Calculated properties

Compound & System & Theory & Remark & C 1s core-level shift (CLS) referenced to C with 3 H and one In as bonded neighbors in the free TMIn molecule [eV] \\
\hline
α-cristobalite SiO$_2$(101) slab carrying 4.9 OCH$_3$ per nm² of surface & C atom (in CH3; bonded to 3 H, and to C of the surface) of reacted InMe3 (split into C2H6In (on O) and C2H6 (with CH3 from the slab, with no bond to the surface)), adsorbed at a surface density of 0.61 × 10¹⁴ per cm² & HSE06 ΔSCF on r²SCAN+rVV10 geometries & not checked against measurements; other products may be lower & 0.31 \\